Calculated properties

DD-r²SCAN run on zinc-blende aluminum arsenide, vacancy on the As sublattice neighboring a H interstitial defect (V_As–H_i), in its lowest form at each charge (remark: not checked against measurements) finished: P_min (q = -1, E_F at VBM), lowest principal value of the elastic dipole tensor P_ij (P > 0 for expansion) = -20.1 eV, intermediate principal double-force moment of the defect (elastic dipole, positive = expansive), charge -1, Fermi level at the top of the valence band = -6.0 eV, P_1 in the -1 charge state for E_F = E_v (elastic dipole principal values ordered P_1 ≥ P_2 ≥ P_3, positive for dilatation of the crystal) = 0.7 eV